DFT results

At the GGA-PBEsol level, interstitial F at the ⟨100⟩ edge dislocation in W [Im-3m] (Burgers vector ⟨100⟩, line along ⟨011⟩, glide plane (011), one defect per 8.9 Å of line) shows a distance from F to its nearest atom (at the core) of 2.19 Å, a Löwdin charge of F (at the core) of -0.39 e, a distance of its best site from the core's centre of 1.7 Å and an excess Voronoi volume of its best site in the clean core of 14.2 %.